1. Ca2MgPd2 in C2/c, #15: r²SCAN C46 2.1 GPa
2. PtS3Se4Y8 in R-3m, #166: r²SCAN Y–Pt nearest-neighbor distance 2.75 Å, Y–S nearest-neighbor distance 2.78 Å, Y–Se nearest-neighbor distance 2.91 Å